DFT (LDA) predicts that a neutral Se-site vacancy (next to 3 Sb) in BiSb3Se3Te3 (Cm) (30-atom cell, from the pure elements) (remark: doubtful: it includes the strain energy of another functional's geometry) has a defect formation energy of 1.98 eV.
PBE+D3(BJ) gives a neutral H interstitial in GeSiO4 (Pc) (24-atom cell, from the pure elements) (remark: doubtful: it includes the strain energy of another functional's geometry) a defect formation energy of 1.55 eV.
PET-OMat-S (machine-learned potential) predicts that neutral interstitial Pt in fluorite-type PtGa2 (Fm-3m) (24-atom cell, Pt-rich) has a defect formation energy of -0.46 eV.
DFT-PBEsol gives a neutral Ge-site vacancy (3-fold site) in SnGe2SeTe2 (P3m1) (24-atom cell, from the pure elements) (remark: doubtful: it includes the strain energy of another functional's geometry) a defect formation energy of 0.81 eV.
MACE-MPA-0 (machine-learned potential) gives a neutral Ti-site vacancy in TiMoN2 (P63/mmc) (32-atom cell, from the pure elements) a defect formation energy of 2.75 eV.
DFT-r2SCAN gives a neutral Au-site vacancy in Y3Au2 (P4/mbm) (30-atom cell, Au-rich) (remark: doubtful: it includes the strain energy of another functional's geometry) a defect formation energy of 2.50 eV.
r2SCAN+D3(BJ) predicts that a neutral Te-on-Ge antisite in GaGeTe (R-3m) (24-atom cell, from the pure elements) has a defect formation energy of 1.73 eV.
DFT-PBE predicts that a neutral Pt-site vacancy in SrPtAs (P63/mmc) (24-atom cell, from the pure elements) has a defect formation energy of 1.16 eV.
LAK gives a neutral N-site vacancy (next to 2 Al, 2 In and 2 Sc) in Sc2InAl3N6 (Cm) (36-atom cell, from the pure elements) (remark: doubtful: it includes the strain energy of another functional's geometry) a defect formation energy of 3.44 eV.
DFT-PBE predicts that a neutral O vacancy (next to 1 Ti and 1 Zr) in Pb2ZrTiO6 (Amm2) (30-atom cell, from the pure elements) has a defect formation energy of 4.74 eV.
DFT-PBE predicts that a neutral Sb antisite on the As site (site 2 of 4) in Ga5As4Sb (Cm) (30-atom cell, from the pure elements) (remark: doubtful: it includes the strain energy of another functional's geometry) has a defect formation energy of 0.64 eV.
DFT (LDA) predicts that a neutral In-on-Al antisite (site 1 of 2) in In2GaAl2Sb5 (Cm) (30-atom cell, from the pure elements) (remark: doubtful: it includes the strain energy of another functional's geometry) has a defect formation energy of -0.07 eV.
PET-OMat-S (machine-learned potential) predicts that a neutral Hg antisite on the Zn site in CdHgZnS3 (P3m1) (under +2% of biaxial strain in the (0001) plane (on the ordered crystal's own axes), 24-atom cell, from the pure elements) has a defect formation energy of 1.09 eV.
PET-OMat-S+D3(BJ) (machine-learned potential) predicts that a neutral Li interstitial in WMoS3Se (P3m1) (24-atom cell, from the pure elements) has a defect formation energy of -1.37 eV.
PBE+D3(BJ) gives a neutral Se antisite on the W site (next to 6 S) in W2S3Se (P3m1) (24-atom cell, from the pure elements) a defect formation energy of 5.91 eV.
DFT (LDA) gives a neutral Y-site vacancy (site 1 of 2) in Sc2Y3AlN6 (P2/m) (24-atom cell, from the pure elements) (remark: doubtful: it includes the strain energy of another functional's geometry) a defect formation energy of 9.31 eV.
DFT-PBEsol gives a neutral C vacancy (site 2 of 5) in TaSi4C5 (R3m) (40-atom cell, from the pure elements) a defect formation energy of 0.89 eV.
DFT-r2SCAN predicts that a neutral C-site vacancy in rock-salt HfC (32-atom cell, C-rich) (remark: doubtful: it includes the strain energy of another functional's geometry) has a defect formation energy of 1.72 eV.
DFT (LDA) gives a neutral Fe vacancy in Fe (Fm-3m) (27-atom cell, from the pure elements) (remark: doubtful: it includes the strain energy of another functional's geometry) a defect formation energy of 2.89 eV. Experiment gives Fe (α, Im-3m) a vacancy formation energy of 1.6 eV (paramagnetic).
DFT-PBEsol predicts that a neutral O-site vacancy (site 2 of 8) in CaCdBi4O12 (Pm) (36-atom cell, from the pure elements) has a defect formation energy of 0.91 eV.
DFT-r2SCAN predicts that a neutral H interstitial defect in Pt3NiAl4 (R3) (32-atom cell, from the pure elements) (remark: doubtful: it includes the strain energy of another functional's geometry) has a defect formation energy of 0.71 eV.
PET-OMAD-S (machine-learned potential) gives a neutral Si antisite on the Ge site in Si4GeC3 (Cm) (32-atom cell, from the pure elements) a defect formation energy of -0.27 eV.
DFT-PBE gives a neutral Sn-on-Ge antisite (site 1 of 7) in SnGe7 (Pmm2) (32-atom cell, Sn-rich) a defect formation energy of 0.26 eV.
PET-OMat-S (machine-learned potential) predicts that a neutral Zr-site vacancy (next to 2 C and 4 N) in Zr2CN (P4/mmm) (32-atom cell, from the pure elements) has a defect formation energy of 4.87 eV.